compound & symmetry & functional & 400–700 nm absorption cross section per volume of a sphere in water in the small-particle limit [μm²/μm³] & 700–1350 nm absorption cross section per volume of a sphere in water in the small-particle limit [μm²/μm³] \\
\hline
Nb$_{14}$RuIr & Cmmm & r2SCAN & 12 & 3.3 \\
Sc$_{3}$Ag$_{2}$Zn & P-3m1 & r2SCAN & 24 & 11 \\
Mg$_{3}$Cu$_{4}$Al$_{7}$ & C2/m & r2SCAN & 8.0 & 2.8 \\
Y$_{8}$GeAs$_{3}$Se$_{4}$ & R-3m & r2SCAN & 12 & 18 \\
Y$_{5}$Se$_{5}$S$_{2}$ & C2/m & r2SCAN+rVV10 & 1.8 & 7.3 \\
VCrNiPt & Pmmm & r2SCAN & 8.5 & 3.8 \\
BaTi$_{8}$S$_{16}$ & P-3m1 & r2SCAN+rVV10 & 16 & 3.9 \\
LaMg2N2 & P-3m1 & r2SCAN & 13 & 21 \\
AuAsTe & P-1 & r2SCAN+rVV10 & 13 & 4.2 \\
BaSr$_{2}$Au$_{6}$ & P6/mmm & r2SCAN & 22 & 14 \\
Ba$_{3}$Cu$_{2}$Al$_{9}$ & Immm & r2SCAN & 14 & 5.0 \\
Mg$_{9}$AgIn$_{2}$ & P4/mmm & r2SCAN & 7.7 & 1.6 \\